DFT results

r²SCAN gives K2PtSb2 (#63) an average electron effective mass of 0.18 m0.

OFR2 gives Mg2Cd3STe4 (Imm2) an average electron effective mass of 0.14 m0.

r²SCAN predicts that Pb6S2Te3Se (#8) (remark: doubtful) has an average electron effective mass of 0.18 m0.

vdW-DF-cx predicts that K2Li2SnTe4 (#42) has an average electron effective mass of 0.42 m0.

GGA-PBEsol gives AlGaTe5 (I-4) an average electron effective mass of 0.20 m0.

r²SCAN predicts that ScGaSi2O7 (#5) has an average electron effective mass of 0.76 m0.

DFT-LDA gives RbGaSbH (#156) an average electron effective mass of 0.04 m0.

r²SCAN predicts that Ba2GeTe4 (#11) (remark: doubtful) has an average electron effective mass of 0.64 m0.

rev-vdW-DF2 predicts that ScInLa2Se6 (Pm) (remark: doubtful) has an average electron effective mass of 0.32 m0.

HSE06+D3(BJ) predicts that In3Ga5Se4S4 (Pm) has an average electron effective mass of 0.21 m0.

r2SCAN+D3(BJ)-ATM predicts that Cu2ZrF8 (#97) has an average electron effective mass of 2.62 m0.

DFT-LDA gives ScOBr (Pmmn) an average electron effective mass of 1.51 m0.

GGA-PBEsol gives ordered GeTe0.5S1.5 (#5) an average electron effective mass of 0.53 m0.

SOGGA predicts that CaMgW2O8 (#82) (remark: doubtful) has an average electron effective mass of 2.44 m0.

rev-vdW-DF2 predicts that Al2Sn4O11 (#2) has an average electron effective mass of 0.26 m0.

HISS gives Co3RhTe4Br4 (#160) an average electron effective mass of 0.53 m0.

GGA-PBEsol predicts that MgPbS2 (#166) has an average electron effective mass of 0.30 m0.

GGA-PBEsol predicts that ordered Sn0.2Ge0.8S0.2Te0.7Se0.1 (#6) (remark: doubtful: the gap is so narrow that the bands may be inverted) has an average electron effective mass of 0.13 m0.

GGA-PBEsol gives ordered Ba0.5Sr0.5Sn0.5Ge0.5N2 (#82) an average electron effective mass of 0.27 m0.

GGA-PBEsol gives SrSc2SnO6 (R3) an average electron effective mass of 0.56 m0.

r2SCAN+D3(BJ) predicts that an atomically thin sheet of HfS2 (#166) (layer count 1) has an average electron effective mass of 0.45 m0.

HSE06+D3(BJ) predicts that an atomically thin sheet of HfSnPtSe6 (#146) (2 layers thick) has an average electron effective mass of 1.43 m0.

r²SCAN gives MgCdHgS3 (#44) an average electron effective mass of 0.17 m0.

BEEF-vdW gives As2O3 (#5) an average electron effective mass of 1.42 m0.

DFT-LDA gives ReSTe (#2) an average electron effective mass of 1.13 m0.

HSE predicts that Cs2BrClF12 (R-3) (remark: doubtful) has an average electron effective mass of 5.74 m0.

SG4 predicts that an atomically thin sheet of Bi5SbS4Te5 (#8) (2 layers thick) has an average electron effective mass of 0.11 m0.

r2SCAN+D3(BJ) gives ordered Mg0.2Zn0.8O (#71) an average electron effective mass of 0.25 m0.

r²SCAN gives Ra2ZrO4 (#139) (remark: doubtful) an average electron effective mass of 0.58 m0.

GGA-PBEsol gives Ag2CuTaTe4 (#111) an average electron effective mass of 0.94 m0.

r²SCAN predicts that PbSnSSe (Cm) has an average electron effective mass of 0.15 m0.

WC predicts that ordered Hf0.5Zr0.5Si0.5Ge0.5O4 (#119) has an average electron effective mass of 1.92 m0.